When hafnium niobium vanadium carbide (HfNb₂VC₄) (R3m) (biaxial ε∥ = -1%, (0001) plane) is calculated with rev-vdW-DF2, the calculated bandgap energy is 0.00 eV.

When ordered Ba₀.₅Sr₀.₅Hf₀.₅Zr₀.₅O₃ (Pmmm) (uniaxial ε_[001] = +1%, ε⊥ = 0) is calculated with B3LYP, the calculated bandgap energy is 5.29 eV.